[r2SCAN-D4//PBE0-D3(BJ)] gas-phase reaction [Ti(NEtMe)4]2 → 2 Ti(NEtMe)4 (remark: not checked against measurements; the dimer is a loose pair): Δ_dissH(298 K) = 30.8 kJ/mol